{"compound": "wurtzite GaN with Be on 8.33% of the cation sites and Hf on 8.33% of the cation sites", "system": "stress-free, one quasi-random Ga40Be4Hf4N48 cell, single domain", "method": "r²SCAN+rVV10", "clamped-ion piezoelectric constant e33 [C m⁻²]": -0.89, "internal-strain contribution to the piezoelectric constant e33 [C m⁻²]": 1.87, "clamped-ion elastic constant C33 [GPa]": 443}
{"compound": "vacancy-compensated Mg-doped Pca2₁ Hf0.75Zr0.25O2, Mg on 3.12% of cation sites and vacancies on 1.56% of O sites", "system": "stress-free, one quasi-random Hf23Zr8MgO63 cell, single domain, axis 1 the long one and 3 along the polarization as counted from fluorite", "method": "r²SCAN+rVV10", "clamped-ion piezoelectric constant e33 [C m⁻²]": 0.59, "internal-strain contribution to the piezoelectric constant e33 [C m⁻²]": -1.89, "clamped-ion elastic constant C33 [GPa]": 440}